Computed values

Calculations on rhombohedral La2PtAl6Si4 (space group R-3m, rhombohedral) with DFT (r2SCAN) yield a unit cell dimension a of 4.192 Å and a cell parameter along the c axis of 53.14 Å.
Calculations on rhodium incorporated on the arsenic sublattice (6-fold site) in monoclinic As2Se3 (space group C2/m, monoclinic) (site fraction 1/12) with r²SCAN+D3(BJ) yield a unit cell dimension a of 13.52 Å, a b-axis lattice constant of 3.716 Å, a cell parameter along the c axis of 9.453 Å, an average nearest-neighbor distance at the 6-coordinate dopant site of 2.504 Å and a lattice volume change on a per-atom basis of -1.909 %.
With DFT (r2SCAN), we obtain for tellurium incorporated on the antimony sublattice (next to 3 Al and 1 Ga) in monoclinic Ga3Al5As6Sb2 (space group Cm, monoclinic) (site fraction 1/6) a unit cell dimension a of 7.128 Å, a b-axis lattice constant of 4.114 Å, a cell parameter along the c axis of 26.93 Å, an average nearest-neighbor distance at the 4-coordinate dopant site of 2.704 Å and a lattice volume change on a per-atom basis of 0.778 %.
Calculations on hexagonal Mg3Ru3Ga2B (space group P-62m, hexagonal) with DFT (r2SCAN) yield a unit cell dimension a of 6.801 Å and a cell parameter along the c axis of 3.115 Å.
With DFT-PBEsol, we obtain for tetragonal MnFe4 (space group I4/mmm, tetragonal) a unit cell dimension a of 2.776 Å, a cell parameter along the c axis of 13.98 Å, a density of 8.580 g/cc, an average distance from each atom to its closest neighbor of 2.407 Å and a shortest interatomic contact of 2.403 Å.
With DFT (r2SCAN), we obtain for tungsten incorporated on the hafnium sublattice in rhombohedral Hf2AsP (space group R-3m, rhombohedral) (site fraction 1/32) a unit cell dimension a of 3.741 Å, a cell parameter along the c axis of 18.50 Å, an average nearest-neighbor distance at the 6-coordinate dopant site of 2.637 Å and a lattice volume change on a per-atom basis of -0.430 %.
Calculations on hexagonal ScS (space group P63/mmc, hexagonal) with DFT-PBEsol yield a unit cell dimension a of 3.550 Å and a cell parameter along the c axis of 6.362 Å.
With HSE06+D3, we obtain for monoclinic ZrTeSe4 (space group P2/m, monoclinic) a unit cell dimension a of 6.261 Å, a b-axis lattice constant of 3.842 Å, a cell parameter along the c axis of 6.777 Å, a density of 5.447 g/cc, an average distance from each atom to its closest neighbor of 2.705 Å and a β (conventional cell) of 90.53 degrees.
With DFT-PBEsol, we obtain for zinc incorporated on the aluminum sublattice (next to 8 Al and 3 Mn) in rhombohedral Mn5Al8 (space group R3m, rhombohedral) (site fraction 1/16) a unit cell dimension a of 12.43 Å, a cell parameter along the c axis of 7.677 Å, an average nearest-neighbor distance at the 11-coordinate dopant site of 2.704 Å and a lattice volume change on a per-atom basis of 0.073 %.
With DFT (r2SCAN), we obtain for tantalum incorporated on the niobium sublattice (5-fold site) in orthorhombic BaNb4O6 (space group Cmmm, orthorhombic) (site fraction 1/12) a unit cell dimension a of 5.924 Å, a b-axis lattice constant of 5.926 Å, a cell parameter along the c axis of 8.218 Å, an average nearest-neighbor distance at the 5-coordinate dopant site of 2.069 Å and a lattice volume change on a per-atom basis of -0.091 %.
Calculations on tetragonal NaBa2O6I (space group I4/mmm, tetragonal) with DFT (r2SCAN) yield a unit cell dimension a of 5.894 Å and a cell parameter along the c axis of 8.333 Å.
Calculations on zinc incorporated on the gallium sublattice (site 1 of 2) in triclinic MnGa2S3Te (space group P1, triclinic) (site fraction 1/10) with DFT (r2SCAN) yield a unit cell dimension a of 5.529 Å, a b-axis lattice constant of 5.697 Å, a cell parameter along the c axis of 6.513 Å, an average nearest-neighbor distance at the 4-coordinate dopant site of 2.406 Å and a lattice volume change on a per-atom basis of -0.276 %.
With DFT (r2SCAN), we obtain for calcium incorporated on the platinum sublattice in tetragonal Pt2Si (space group I4/mmm, tetragonal) (site fraction 1/16) a unit cell dimension a of 4.087 Å, a cell parameter along the c axis of 5.704 Å, an average nearest-neighbor distance at the 10-coordinate dopant site of 2.790 Å and a lattice volume change on a per-atom basis of 2.806 %.
Calculations on hexagonal LiCl (space group P63/mmc, hexagonal) with DFT-PBEsol yield a unit cell dimension a of 3.537 Å and a cell parameter along the c axis of 5.971 Å.
Calculations on tin incorporated on the titanium sublattice (next to 6 N) in trigonal TiMoCN (space group P-3m1, trigonal) (site fraction 1/8) with DFT (r2SCAN) yield a unit cell dimension a of 2.929 Å, a cell parameter along the c axis of 11.19 Å, an average nearest-neighbor distance at the 6-coordinate dopant site of 2.324 Å and a lattice volume change on a per-atom basis of 2.374 %.
Calculations on aluminum incorporated on the cadmium sublattice in cubic Rb2CaCdF6 (space group Fm-3m, cubic) (site fraction 1/4) with DFT (r2SCAN) yield a unit cell dimension a of 8.834 Å, an average nearest-neighbor distance at the 6-coordinate dopant site of 1.858 Å and a lattice volume change on a per-atom basis of -0.988 %.
Calculations on aluminum incorporated on the boron sublattice in tetragonal Mg2Rh5GaB2 (space group P4/mbm, tetragonal) (site fraction 1/8) with DFT (r2SCAN) yield a unit cell dimension a of 9.387 Å, a cell parameter along the c axis of 2.942 Å, an average nearest-neighbor distance at the 6-coordinate dopant site of 2.319 Å and a lattice volume change on a per-atom basis of 2.215 %.
With DFT-PBEsol, we obtain for AuCu3-type TmIn3 a unit cell dimension a of 4.556 Å, a density of 9.012 g/cc, an average distance from each atom to its closest neighbor of 3.222 Å and a shortest interatomic contact of 3.222 Å. Measurements on it find a = 4.561 Å (ordered Cu3Au type).
Calculations on arsenic incorporated on the indium sublattice in cubic InN (space group F-43m, cubic) (site fraction 1/16) with DFT (r2SCAN) yield a unit cell dimension a of 4.985 Å, an average nearest-neighbor distance at the 4-coordinate dopant site of 1.873 Å and a lattice volume change on a per-atom basis of -0.888 %.
Calculations on hexagonal Hf2As (space group P-62m, hexagonal) with DFT (r2SCAN) yield a unit cell dimension a of 7.251 Å, a cell parameter along the c axis of 3.765 Å, a density of 12.55 g/cc, an average distance from each atom to its closest neighbor of 2.747 Å and a shortest interatomic contact of 2.642 Å.
With DFT (r2SCAN), we obtain for bismuth incorporated on the selenium sublattice in tetragonal CdZn2SSe2 (space group I-4m2, tetragonal) (site fraction 1/10) a unit cell dimension a of 4.030 Å, a cell parameter along the c axis of 17.69 Å, an average nearest-neighbor distance at the 4-coordinate dopant site of 2.726 Å and a lattice volume change on a per-atom basis of 2.013 %.
With DFT (r2SCAN), we obtain for copper incorporated on the magnesium sublattice (site 2 of 2) in orthorhombic Mg3CdO4 (space group Pmn21, orthorhombic) (site fraction 1/12) a unit cell dimension a of 6.754 Å, a b-axis lattice constant of 5.746 Å, a cell parameter along the c axis of 5.267 Å, an average nearest-neighbor distance at the 4-coordinate dopant site of 1.987 Å and a lattice volume change on a per-atom basis of -0.220 %.
With DFT (r2SCAN), we obtain for B4 MgSe a unit cell dimension a of 4.216 Å and a cell parameter along the c axis of 6.806 Å. When it is measured, a = 4.145, c = 6.723 Å (hexagonal).
Calculations on selenium incorporated on the oxygen sublattice (site 2 of 3) in orthorhombic HgZn3O4 (space group Pmn21, orthorhombic) (site fraction 1/16) with DFT (r2SCAN) yield a unit cell dimension a of 6.798 Å, a b-axis lattice constant of 5.789 Å, a cell parameter along the c axis of 5.502 Å, an average nearest-neighbor distance at the 3-coordinate dopant site of 2.398 Å and a lattice volume change on a per-atom basis of 3.698 %.
With DFT (r2SCAN), we obtain for arsenic incorporated on the zinc sublattice in ZnGeO3 ilmenite (site fraction 1/8) a unit cell dimension a of 4.998 Å, a cell parameter along the c axis of 14.24 Å, an average nearest-neighbor distance at the 3-coordinate dopant site of 1.899 Å and a lattice volume change on a per-atom basis of 4.137 %.
With DFT (r2SCAN), we obtain for iron incorporated on the nickel sublattice (site 2 of 2) in tetragonal Ni2AgCuIn8 (space group P422, tetragonal) (site fraction 1/4) a unit cell dimension a of 6.687 Å, a cell parameter along the c axis of 5.305 Å, an average nearest-neighbor distance at the 10-coordinate dopant site of 2.750 Å and a lattice volume change on a per-atom basis of 0.727 %.
With DFT (r2SCAN), we obtain for iron incorporated on the nickel sublattice in trigonal NiCuAl3 (space group P3m1, trigonal) (doped with 25% iron) a unit cell dimension a of 4.061 Å, a cell parameter along the c axis of 4.896 Å, an average nearest-neighbor distance at the 11-coordinate dopant site of 2.522 Å and a lattice volume change on a per-atom basis of 0.110 %.
With hybrid DFT (HSE06), we obtain for indium incorporated on the copper sublattice in 2H-ScCuO2 (space group P63/mmc, hexagonal) (site fraction 1/8) a unit cell dimension a of 3.229 Å, a cell parameter along the c axis of 11.62 Å, an average nearest-neighbor distance at the 2-coordinate dopant site of 2.211 Å and a lattice volume change on a per-atom basis of 2.012 %.
Calculations on FeNi5 (space group P4/mmm) with DFT-PBEsol yield a unit cell dimension a of 2.455 Å, a cell parameter along the c axis of 10.46 Å, a density of 9.203 g/cc, an average distance from each atom to its closest neighbor of 2.448 Å and a shortest interatomic contact of 2.441 Å.
Calculations on triclinic S4O15I2 (space group P1, triclinic) with r²SCAN+D3(BJ) yield a unit cell dimension a of 5.360 Å, a b-axis lattice constant of 6.719 Å and a cell parameter along the c axis of 9.016 Å.
With hybrid DFT (HSE06), we obtain for rhombohedral Cd4ZnSSe4 (space group R3m, rhombohedral) a unit cell dimension a of 4.240 Å, a cell parameter along the c axis of 52.19 Å, a density of 5.291 g/cc, an average distance from each atom to its closest neighbor of 2.567 Å and a shortest interatomic contact of 2.465 Å.
Calculations on aluminum incorporated on the germanium sublattice in rhombohedral BaB2GeO6 (space group R-3, rhombohedral) (site fraction 1/7) with DFT (r2SCAN) yield a unit cell dimension a of 4.876 Å, a cell parameter along the c axis of 17.05 Å, an average nearest-neighbor distance at the 6-coordinate dopant site of 1.889 Å and a lattice volume change on a per-atom basis of -0.269 %.